Simulation summary

Compound; Symmetry; Case; Functional; Remark; Result; experiment
SrCaZnPAs; Cmc21; neutral Zn-on-P antisite, 30-atom cell; AM05; doubtful: a missing or small moment may come from starting with too little spin, or none; "cell spin magnetic moment 0.000 μB; highest spin moment of any atom 0.000 μB"; -
monoclinic Hf2SnSSe5; #8; nanosheet, 1 ML; HISS; -; calculated electronic band gap 1.3 eV; -
monoclinic TaAu5 intermetallic; #12; (110) surface, 5.6 Å thick; HSE06; doubtful: it includes the strain energy of another functional's geometry; surface energy σ 1.2 J m⁻²; -
tetragonal Ga5PAs2Sb2; #119; (100) surface, 8.2 Å thick; HSE06; -; electron affinity χ 3.9 eV; -
monoclinic potassium sodium indium arsenide K2NaInAs2; #15; -; HSE06; -; "calculated largest energy gap near the Fermi level 1.319 eV; calculated occupied-unoccupied gap 1.319 eV"; -
orthorhombic indium gallium phosphide InGa5P6; #25; neutral P vacancy (site 1 of 4), 24-atom supercell, referenced to the pure elements; r2SCAN+D3(BJ); -; formation enthalpy 4.0 eV; -
monoclinic strontium aluminum oxide SrAl4O7; #15; P on the Al site (site 2 of 2), sublattice concentration 1/16; MACE-MPA-0 (machine-learned potential); -; substitution energy E_sub 4.9 eV; -
Mg2Cd3Se2Te3; Cm; (010) surface, 4.5 Å film; BEEF-vdW; -; ionization potential (IP) 6.0 eV; -
trigonal hafnium zirconium vanadium sulfide HfZrVS6; #149; -; rVV10; -; "a 6.187 angstrom; unit-cell edge length c 5.766 angstrom; ρ 4.457 g cm⁻³; nearest-neighbor distance averaged over all atoms 2.465 angstrom; mean interlayer d-spacing 5.766 angstrom"; -
tetragonal Ti8In intermetallic; #139; (100) surface, 8.9 Å thick; PBEsol; -; surface energy σ 2.3 J m⁻²; -
NpO2F2; R-3m; -; rev-vdW-DF2+SOC; -; magnetic moment 0.2 μ_B/atom; -
Ruddlesden–Popper Sr3Ru2O7; #68; Fe on the Ru site, sublattice concentration 1/8; r²SCAN; -; "N(E) within ~0.4 eV of E_F 0.177 states/eV per atom; spin polarization near E_F -90.43 %; cell spin magnetic moment 20 μB; highest spin moment of any atom 3.902 μB"; -
monoclinic Mo3ReS7Te; #6; -; HSE06; doubtful: the cells may be in different spin or electronic states, so their differences needn't come from the stated change; "N(E) within ~0.4 eV of E_F 0.081 states/eV per atom; spin polarization near E_F 38.53 %; highest spin moment of any atom 0.588 μB"; -
trigonal GeSi11; #157; neutral Ge antisite on the Si site (site 2 of 5), 36-site supercell, μ_Ge at the Ge-rich limit; PET-OMAD-S (machine-learned potential); -; formation enthalpy 0.0 eV; -
monoclinic Cd3O2Cl2; #14; (001) surface, 8.9 Å thick; r²SCAN; -; surface energy σ 0.6 J m⁻²; -
orthorhombic LaMn2SiN; #63; -; PBEsol; not the ground state; lowest ω_opt(Γ) (< 0 if imaginary) 128.8 cm^-1; -
hexagonal GeSb4Te7; P-3m1; Ru substituting for Ge, 1 in 4; r2SCANh; -; "calculated largest energy gap near the Fermi level 0.503 eV; calculated occupied-unoccupied gap 0.503 eV"; GeSb4Te7 (amorphous): optical gap 0.5 eV (film, optical transmission)
cesium lithium iron chloride Cs2LiFeCl6; -; (110) surface slab, approximately 14 Å thick, with F on the outermost Cl sites; HISS; -; ionization potential (IP) 8.1 eV; -
orthorhombic molybdenum arsenide MoAs2; #36; (110) surface, 9.3 Å thick; r2SCAN+SOC; doubtful: it includes the strain energy of another functional's geometry; surface energy σ 1.6 J m⁻²; -
monoclinic calcium platinum silicide Ca3Pt4Si2; #12; (010) surface, 8.5 Å thick; vdW-DF-cx; -; workfunction 3.7 eV; -
YCoGe2; Cmcm; (100) surface, 4.1 Å film; r²SCAN; -; "nearest-neighbor distance averaged over all atoms 2.485 angstrom; slab thickness between the outermost nuclei 3.010 angstrom; minimum atomic pair distance r_min 2.359 angstrom"; -
Ta5W4Zn intermetallic; -; (101) surface slab, slab thickness ca. 13 Å, Miller indices {510} referred to the underlying cubic lattice; PBEsol; -; "a 3.235 angstrom; unit-cell parameter b 15.97 angstrom; nearest-neighbor distance averaged over all atoms 2.700 angstrom; vertical height h between the lowest and highest atoms 11.60 angstrom"; -
Rb2AgBiCl6; I4/m; (100) surface, 7.3 Å film; PBEsol; -; ionization potential (IP) 6.3 eV; -
AgAlGeSe4; I-4; neutral Ag-on-Ge antisite, 35-atom cell; r2SCAN+D3(BJ)-ATM; -; "cell spin magnetic moment 1.03 μB; highest spin moment of any atom 0.113 μB"; -